Task: estimate the r2SCAN+rVV10 result for Lu4ReTe2 (I4/mcm).
Answer: spin polarisation of the current, negative for the minority spin 0.0 %, root-mean-square Fermi velocity 3.75 10⁵ m/s, lowest plasma frequency of any direction 0.88 eV, resistivity times mean free path 33.7 10⁻¹⁶ Ω m², resistivity times mean free path, along the best axis 12.6 10⁻¹⁶ Ω m² and resistivity times mean free path, along the worst axis 203.6 10⁻¹⁶ Ω m²

Q: What does r2SCAN+rVV10 give for Pt7Cu2AgAlO2 (R3m)?
A: The spin polarisation of the current, negative for the minority spin is 0.0 %, the root-mean-square Fermi velocity is 4.07 10⁵ m/s, the lowest plasma frequency of any direction is 0.42 eV, the resistivity times mean free path is 8.7 10⁻¹⁶ Ω m², the resistivity times mean free path, along the best axis is 5.8 10⁻¹⁶ Ω m² and the resistivity times mean free path, along the worst axis is 669.5 10⁻¹⁶ Ω m².

Task: estimate the PBE result for tetragonal Y2Ag2Cd (I4/mmm).
Answer: spin polarisation of the current, negative for the minority spin 0.0 %

Task: estimate the r2SCAN result for RuGaAl (P4/nmm).
Answer: spin polarisation of the current, negative for the minority spin 0.0 %, lowest plasma frequency of any direction 0.93 eV, highest plasma frequency of any direction 1.17 eV, resistivity times mean free path 170.9 10⁻¹⁶ Ω m², resistivity times mean free path, along the best axis 139.5 10⁻¹⁶ Ω m² and resistivity times mean free path, along the worst axis 192.5 10⁻¹⁶ Ω m²